cyclo[CH(O)CHCHCHCH]* → CHCHCHCH(CH)O* on Mo(111) / optB88-vdW//rev-vdW-DF2 (remark: the same calculation in rev-vdW-DF2 missed its lab check) / forward barrier E_a,fwd, referenced to the adsorbed reactant: 0.98 eV
dissociation of adsorbed SiHCl₃ into adsorbed SiCl₃ and H on Ru(0001) / r²SCAN+rVV10//rev-vdW-DF2 (remark: the same calculation in rev-vdW-DF2 missed its lab check; it probably has a faster way to split; the saddle is mainly another motion than the bond's breaking) / forward barrier E_a,fwd, referenced to the adsorbed reactant: 0.20 eV / transition-state energy relative to the gas-phase reactant: -0.62 eV
dissociation of adsorbed CH₃CH₂I into adsorbed CH₂CH₂I and H on Rh(111) / rev-vdW-DF2 (remark: this method missed its lab check; a reactant or product has no intact minimum; further bonds break past the saddle) / forward barrier E_a,fwd, referenced to the adsorbed reactant: 0.19 eV / transition-state energy relative to the gas-phase reactant: -1.15 eV
elementary step AlHF₂* + * → AlHF* + F* on Al₃Ti(110) with Al termination / rev-vdW-DF2 (remark: this method missed its lab check) / forward barrier E_a,fwd, referenced to the adsorbed reactant: 0.62 eV / transition-state energy relative to the gas-phase reactant: -1.24 eV